transition-state theory on rev-vdW-DF2//r2SCAN+rVV10 run on amorphous SiO2 surface with an OH density of 4.1 nm⁻², reaction [C8H17O3P]H* + Hf(NMe2)4 → [C8H17O3P]Hf(NMe2)3* + HNMe2 (Hf(NMe2)4 = tetrakis(dimethylamido)hafnium) at a full inhibitor layer of octylphosphonic acid (bound by OctPO3H2 + OH* → PC8H18O3* + H2O; 4.1 per nm²), less one molecule per cell,, 1.45 nm² supercell, gas pressure 10 Pa (remark: not checked against measurements; one patch of a glass that a learned potential made; the reference layer relaxed to a lower form; the separated products may be too high; the slab has a lower form; with estimated vibrations) finished: activation energy from the local Arrhenius slope for gaseous product desorption at 250 °C = 0.50 eV, 250 °C desorption rate constant of the gaseous product, as log10(k/s⁻¹) = 9.6